Computed values

hydroxylated monoclinic HfO2(-111), with 2.3 terminal OH and 2.3 bridging OH per nm², band of the bend of OH bonded to Hf (one mode per cell) at the reacting site before the step O-H* + HfCl4 → O-HfCl3* + HCl, 1.3 nm² cell by PBEsol (remark: not checked against measurements) → IR intensity per cell from the dynamic dipole normal to the surface 19 km/mol
O interstitial in 1:1:2 (In:Ga:Zn) amorphous In-Ga-Zn oxide, at a site where it rests at charge 0 as a peroxide ion, with O bonded to Zn at 2.01 Å, In at 2.17 Å, and O bonded to Zn at 1.97 Å, In at 2.29 Å, Fermi level at the conduction band minimum, against ½O2 by HSE06 (relaxed in HSE06) (remark: a learned potential made the glass; not checked against measurements, and a related check on crystals missed; one site in one model) → defect formation energy, q = 0 0.54 eV
SiH4* → SiH3* + H* on Co-precovered Co/Si-terminated CoSi(100) (20.5 Co/nm²), 1.17 nm² cell by optB88-vdW//rev-vdW-DF2 (remark: the same calculation in rev-vdW-DF2 missed its lab check on clean surfaces' barriers; it may split as it lands; the barrier may be too low, as DFT didn't follow the whole path) → barrier height from the adsorbed reactant to the transition state 0.01 eV
wurtzite GaN with Dy on 25% of the cation sites, stress-free, one quasi-random Ga36Dy12N48 cell by r2SCAN (remark: not checked against measurements) → electromechanical coupling coefficient k_t² 6.5 %
GaAl7N8 in Cm, Co on Ga's site, an ordered alloy by r2SCAN → number of unpaired electrons per defect of charge +2 0.0, number of unpaired electrons per defect of charge 0 4, number of unpaired electrons per defect of charge -1 3, on-site magnetic moment of Co in the 0 charge state, integrated over the PAW sphere 2.85 μ_B, on-site magnetic moment of Co in the -1 charge state, integrated over the PAW sphere 2.48 μ_B
one-layer-thick CuInP2S6 sheet with a CuInP2S6-type crystal structure, at -1% biaxial strain, in a form with no polar shift, on the polar form's lattice by HSE06 on r2SCAN+rVV10 geometries (remark: not checked against measurements) → E_rel (reference: polar phase) 202.79 meV per 10-atom cell
one Ga atom on free-standing graphene with a divacancy, where it lands by r2SCAN+rVV10 (remark: this method missed its lab check) → magnitude of z relative to the sheet midplane 2.15 Å
Si + Cr system (two neutral atoms in free space), lowest electronic state found, head-on collision, by centre-of-mass energy by scalar-relativistic CCSD(T) (remark: not checked against measurements) → distance of closest approach at 1 eV 1.743 Å, distance of closest approach at 3 eV 1.616 Å, distance of closest approach at 10 eV 1.397 Å, distance of closest approach at 30 eV 1.161 Å, distance of closest approach at 100 eV 0.908 Å, distance of closest approach at 1000 eV 0.443 Å
gaseous Sc(OH), name: hydroxoscandium by binary-encounter-Bethe (BEB) theory on Hartree-Fock orbitals with an ωB97M-V threshold (remark: not checked against measurements; its ionization threshold is unsure; Hartree-Fock's electronic state may differ from DFT's; spin-contaminated) → maximum total electron-impact ionization cross section 7.21 Å², position of the maximum in the electron ionisation cross-section 52 eV
wet-etch step in which H3PO4 in water breaks the Ga-Sb bond of the GaSb cluster model Ga(OH)2(H2O)-SbH2, 3 further explicit waters, etchant at 1 mol/L, a path on which the metal first binds the new group by r2SCAN-D4/SMD//B3LYP-D4 (remark: this method missed its lab check; includes the metal's uptake of water; the metal may hold too few waters) → Gibbs free energy of the product complex relative to the separated reactants at 25 °C -22.3 kJ/mol
cubic Ge in Fd-3m, interstitial H at the (111) extrinsic stacking fault, charge +1 by r2SCAN (VASP) → Bader charge of H at the lowest-energy site in or adjacent to the fault -0.4 e, d_min(H–Ge) at the lowest-energy site in or beside the fault 1.668 Å, Q_Bader(H), far from the fault -0.4 e, shortest H–Ge bond length far from the fault 1.662 Å
sinoite (Si2N2O), point defect Sb_{Si}, charge 0, spin 1/2, about C1 symmetry, nucleus: Sb with 1 O at 1.98 Å and 3 N at 1.99 to 2.02 Å, part of the defect and with the most spin by r2SCAN on HSE06 geometries → ¹²¹Sb nuclear quadrupole coupling constant 173 MHz, N↑ − N↓ in the atom's Voronoi cell 0.375 electrons
Si–Si bond oxidation in SiH2(OH)-SiF3 (Si cluster model) by aqueous HO2⁻, 3 further explicit waters, etchant at 1 mol/L, multistep oxidation by PBE0-D3(BJ)/SMD//B3LYP-D4 (remark: this method missed its lab check; the change with temperature is unreliable) → log10 of the Eyring rate constant per bond (s⁻¹) at 80 °C and 1 M etchant 9.3
N vacancy in TaN(001)/a-SiO2/TaN(001) with Δn_O = +4.0 nm⁻², 4.4 Å inside the electrode from interface 1, at a site bonded to 6 Ta, 8.0×10¹³ per cm² by HSE06 (remark: one site in one model; only its sign was checked against measurements) → ΔΦe, positive for increasing effective work function -0.17 eV
amorphous Ga-Zn oxide (Ga:Zn = 1:2), Zn atom (bonded to 4 O; 3.71 Å from the defect) at an O vacancy (charge 0; the missing O was bonded to 2 Ga and 2 Zn; nearest metals Ga at 1.6 Å, Ga at 1.7 Å, Zn at 2.6 Å, Zn at 2.8 Å and Zn at 3.3 Å) by LAK on r2SCAN geometries (remark: such values missed their lab check; a learned potential made the glass; includes a lasting rearrangement of the glass) → ⁶⁷Zn quadrupolar coupling constant C_Q 19.9 MHz
the reaction IrCl(CO)3(g) + 2 Al(CH3)3(g) → IrAl(s) + Al(CH3)2Cl(g) + 3 CO(g) + 4 CH3(g) by optB88-vdW//rev-vdW-DF2 (remark: this method missed its lab check, putting depositions too far uphill) → electronic reaction energy ΔEr 6.00 eV, reaction free energy at 200 °C with each gas at 1 bar 2.35 eV, reaction free energy at 300 °C with each gas at 1 bar 1.69 eV, reaction free energy at 400 °C with each gas at 1 bar 1.04 eV